1. amorphous HfO2 with 6.7 OH per nm², tetrakis(ethylmethylamido)hafnium adsorbed on a full inhibitor layer of ethanol (bound by EtOH + OH* → C2H5O* + H2O; 5.9 per nm²), 1.19 nm² cell, gas at 10 Pa: transition-state theory on r2SCAN+rVV10 (remark: not checked against measurements; crowded by its periodic images; one patch of a glass that a learned potential made; with estimated vibrations) log10 of the equilibrium fractional coverage by the intact molecule, ignoring reactions (250 °C) -8.4
2. bare W(110), reaction Zr(NMe2)4 → C8H23N4Zr* + H* (by C-H scission; Zr(NMe2)4 = tetrakis(dimethylamido)zirconium) at a full inhibitor layer of aniline (bound by aniline → C6H6N* + ½ H2; 2.7 per nm²), less one molecule per cell,, 1.48 nm² cell: r2SCAN+rVV10 reacting C-H distance at the transition state 1.59 Å, reacting H-W distance at the transition state 2.14 Å, reacting C-W distance at the transition state 2.65 Å
3. TiN(111) capped by 1 ML O in the next-layer N positions, with one in three O bearing H, tricarbonyl(trimethylenemethane)ruthenium adsorbed on a full inhibitor layer of 3-hexyne (bound by hexyne + H* → C6H11*; 3.1 per nm²), cell footprint 1.62 nm², gas pressure set to 10 Pa: transition-state theory on rev-vdW-DF2//r2SCAN+rVV10 (remark: not checked against measurements; with estimated vibrations) log10 of the equilibrium fractional coverage by the intact molecule, ignoring reactions (250 °C) -11.2
4. bare cobalt(0001), reaction Mo(NtBu)2(NMe2)2 → C12H29MoN4* + H* (by C-H scission; Mo(NtBu)2(NMe2)2 = bis(tert-butylimido)bis(dimethylamido)molybdenum), 1.47 nm² supercell: RPBE//r2SCAN+rVV10 (remark: not checked against measurements) reaction energy (from the separated reactants to the adsorbed products) 1.36 eV
5. bare copper(111), reaction Ta(NtBu)(NMe2)3 → C10H26N4Ta* + H* (by C-H scission; Ta(NtBu)(NMe2)3 = (tert-butylimido)tris(dimethylamido)tantalum) at a full inhibitor layer of aniline (bound by aniline → C6H6N* + ½ H2; 5.4 per nm²), less one molecule per cell,, 1.48 nm² supercell: rev-vdW-DF2//r2SCAN+rVV10 (remark: not checked against measurements) transition-state energy (relative to the separated reactants) 1.47 eV, activation barrier (from the adsorbed state) 2.08 eV, shift of the transition-state energy by the inhibitor (inhibited less uninhibited surface, each at its best site) 1.92 eV
6. wz-CoO(0001) with 5.7 bridging OH nm⁻², as a model of the native oxide on cobalt, reaction O-H* + Hf(NMe2)4 → O-Hf(NMe2)3* + HNMe2 (Hf(NMe2)4 = tetrakis(dimethylamido)hafnium) at a full inhibitor layer of ethanol (bound by EtOH + OH* → C2H5O* + H2O; 5.7 per nm²), less one molecule per cell,, cell footprint 1.40 nm², gas pressure set to 10 Pa: transition-state theory on optB88-vdW//r2SCAN+rVV10 (remark: not checked against measurements; this method nearly closes the oxide's gap; with estimated vibrations) log10 of the net rate per site in s⁻¹, ignoring competing reactions (150 °C) -16.0, log10 of the net rate per site in s⁻¹, ignoring competing reactions (250 °C) -13.9, log10 of the net rate per site in s⁻¹, ignoring competing reactions (350 °C) -12.5
7. bare Ru(0001), reaction [C3H4F3S]* + Ru(tmm)(CO)3 → [C3H4F3S]Ru(tmm)(CO)2* + CO (Ru(tmm)(CO)3 = tricarbonyl(trimethylenemethane)ruthenium) at a full inhibitor layer of CF3C2H4SH (bound by CF3C2H4SH → C3H4SF3* + ½ H2; 5.7 per nm²), less one molecule per cell,, 1.57 nm² cell, gas at 10 Pa: transition-state theory on rev-vdW-DF2//r2SCAN+rVV10 (remark: not checked against measurements; other bonds change too; the reference layer relaxed to a lower form; the separated products may be too high; with estimated vibrations) Arrhenius activation energy of desorption of the gaseous product (250 °C) 1.56 eV, log10 of the rate constant of desorption of the gaseous product in s⁻¹ (250 °C) -0.4
8. Si0.5Ge0.5(100)-(2×1), with one H on each dimer atom, reaction Si-H* + B2H6 → Si-B2H5* + H2, 1.22 nm² cell: HSE06-D3(BJ)//r2SCAN+rVV10 (remark: not checked against measurements; one random arrangement of the alloy) reaction energy (from the separated reactants to the adsorbed products) -0.14 eV, reaction energy (from the separated reactants to the separated products) -0.07 eV, desorption energy of the gaseous product 0.07 eV
9. β-Si3N4(0001) with 6.0 OH and 6.0 NH per nm², reaction N-H* + Ru(C6H6)(chd) → N-Ru(C6H6)(chd·H)* (Ru(C6H6)(chd) = (benzene)(1,3-cyclohexadiene)ruthenium), 1.50 nm² cell: ωB97M-V//r2SCAN+rVV10 (remark: r2SCAN+rVV10 missed its lab check on barriers; a higher saddle may lie on the way; a lower path may exist; a spin crossing wasn't calculated; other bonds change too; the saddle may be that of another motion; the slab has a lower form) activation barrier (from the adsorbed state) 2.94 eV, transition-state energy (relative to the separated reactants) 2.06 eV
10. hydroxylated α-cristobalite SiO₂(101) (4.9 single silanols/nm²), reaction Mo(PhEt)2 → Mo(PhEt)* + PhEt (Mo(PhEt)2 = bis(ethylbenzene)molybdenum), 1.63 nm² supercell: r2SCAN+rVV10 (remark: not checked against measurements) reaction energy (from the separated reactants to the separated products) 2.36 eV
11. amorphous MoO₃ with an OH density of 4.1 nm⁻², as a model of native Mo oxide, reaction Ru(EtCp)2 → C14H17Ru* + H* (by C-H scission; Ru(EtCp)2 = bis(ethylcyclopentadienyl)ruthenium) at a full inhibitor layer of acetic acid (bound by AcOH + OH* → C2H3O2* + H2O; 4.1 per nm²), cell footprint 1.46 nm², gas pressure set to 10 Pa: transition-state theory on optB88-vdW//r2SCAN+rVV10 (remark: not checked against measurements; a structure isn't fully relaxed; its electronic state is in doubt; one patch of a glass that a learned potential made; other bonds change too; the product can fall back, so it assumes a further step that takes 1 s; the reference layer relaxed to a lower form; with estimated vibrations) log10 of the net rate per site in s⁻¹, ignoring competing reactions (250 °C) -10.7, log10 of the net rate per site in s⁻¹, ignoring competing reactions (350 °C) -11.2
12. bare Mo(110), (cyclopentadienyl)indium adsorbed on a full inhibitor layer of aniline (bound by aniline → C6H6N* + ½ H2; 2.6 per nm²), 1.54 nm² cell: transition-state theory on r2SCAN+rVV10 (remark: not checked against measurements; with estimated vibrations) Arrhenius activation energy of molecular desorption (250 °C) 0.45 eV, log10 of the prefactor of molecular desorption in s⁻¹ (250 °C) 16.1, log10 of the rate constant of molecular desorption in s⁻¹ (150 °C) 10.7, log10 of the rate constant of molecular desorption in s⁻¹ (250 °C) 11.7, log10 of the rate constant of molecular desorption in s⁻¹ (350 °C) 12.4